Simulation summary

When Na1 Pm1 Se2 [#166] is calculated with r2SCAN+rVV10 shifted to the HSE06 gap, the long-wavelength index of refraction is 2.39, the electronic dielectric constant is 5.70, the index of refraction n for 589 nm light is 2.56, the long-wavelength birefringence is 0.137, the birefringence Δn at 589 nm is 0.185 and the direct absorption edge (α = 1 μm⁻¹) is 3.39 eV.